Simulation summary

Within r2SCAN+rVV10, Im-3m Nb (100) covered by P2_1 HfZrO4 (001) (remark: an idealized interface; this method failed its lab check) is found to have an inverse areal capacitance of the interface with ions free to relax of -0.8 m²/F and an EOT increase with ions allowed to relax of -0.3 Å. Within r2SCAN+rVV10, Im-3m Mo (110) covered by R-3c LaAlO3 (10-14) (distorted by relaxation) (remark: an idealized interface; this method failed its lab check) is found to have an inverse areal capacitance of the interface with ions free to relax of 0.5 m²/F and an EOT increase with ions allowed to relax of 0.2 Å. Within r2SCAN+rVV10, Pm-3m LaAlO3(110), distorted by relaxation, on Im-3m W(110) (remark: an idealized interface; this method failed its lab check) is found to have an inverse areal capacitance of the interface with ions free to relax of 0.4 m²/F and an EOT increase with ions allowed to relax of 0.1 Å. Pm-3m LaAlO3(110), distorted by relaxation, on P42/mnm RuO2(100) was studied in r2SCAN+rVV10 (remark: an idealized interface; this method failed its lab check), where its inverse areal capacitance of the interface with ions free to relax equals 1.2 m²/F and its EOT increase with ions allowed to relax equals 0.4 Å. Within r2SCAN+rVV10, I-42d SiO2(100) on monolayer WSe2 (remark: an idealized interface; this method failed its lab check) is found to have an inverse areal capacitance of the interface with ions free to relax of 4.6 m²/F and an EOT increase with ions allowed to relax of 1.6 Å. Within r2SCAN+rVV10, C2/c Ta2O5(100) on P42/mnm MoO2(101) (remark: an idealized interface; this method failed its lab check) is found to have an inverse areal capacitance of the interface with ions free to relax of 0.9 m²/F and an EOT increase with ions allowed to relax of 0.3 Å. Within r2SCAN+rVV10, P6_3/mmc Ru (0001) covered by P3_221 SiO2 (10-10) (remark: an idealized interface; this method failed its lab check) is found to have an inverse areal capacitance of the interface with ions free to relax of -1.6 m²/F and an EOT increase with ions allowed to relax of -0.5 Å. Within r2SCAN+rVV10, Fd-3m La2Zr2O7(110) on Pm-3m RuAl(110) (remark: an idealized interface; this method failed its lab check) is found to have an inverse areal capacitance of the interface with ions free to relax of 1.9 m²/F and an EOT increase with ions allowed to relax of 0.6 Å. Within r2SCAN+rVV10, Fm-3m Au (110) covered by Pca2_1 HfO2 (110) (remark: an idealized interface; this method failed its lab check) is found to have an inverse areal capacitance of the interface with ions free to relax of 1.6 m²/F and an EOT increase with ions allowed to relax of 0.6 Å. Within r2SCAN+rVV10, Fm-3m Au (111) covered by I-42m Zr3GeO8 (101) (remark: an idealized interface; this method failed its lab check) is found to have an inverse areal capacitance of the interface with ions free to relax of 2.4 m²/F and an EOT increase with ions allowed to relax of 0.8 Å. Fm-3m Pt (100) covered by Pnma SrZrO3 (010) was studied in r2SCAN+rVV10 (remark: it rests on a soft mode; an idealized interface; this method failed its lab check), where its inverse areal capacitance of the interface with ions free to relax equals -0.1 m²/F and its EOT increase with ions allowed to relax equals 0.0 Å. Within r2SCAN+rVV10, I4/mmm WSi2 (101) covered by Pnma YF3 (010) (remark: an idealized interface; this method failed its lab check) is found to have an inverse areal capacitance of the interface with ions free to relax of 6.1 m²/F and an EOT increase with ions allowed to relax of 2.1 Å. Im-3m Mo (100) covered by I-42m Zr3GeO8 (001) was studied in r2SCAN+rVV10 (remark: an idealized interface; this method failed its lab check), where its inverse areal capacitance of the interface with ions free to relax equals -0.1 m²/F and its EOT increase with ions allowed to relax equals 0.0 Å. Pnma YF3(010) on Im-3m W(110) was studied in r2SCAN+rVV10 (remark: an idealized interface; this method failed its lab check), where its inverse areal capacitance of the interface with ions free to relax equals 0.4 m²/F and its EOT increase with ions allowed to relax equals 0.1 Å. Fm-3m CoSi2 (110) covered by Pmc2_1 AlGaN2 (100), which rearranged was studied in r2SCAN+rVV10 (remark: an idealized interface; this method failed its lab check), where its inverse areal capacitance of the interface with ions free to relax equals 0.5 m²/F and its EOT increase with ions allowed to relax equals 0.2 Å. Within r2SCAN+rVV10, Im-3m Ta (110) covered by Pnma SrHfO3 (001) (remark: an idealized interface; this method failed its lab check) is found to have an inverse areal capacitance of the interface with ions free to relax of -0.5 m²/F and an EOT increase with ions allowed to relax of -0.2 Å.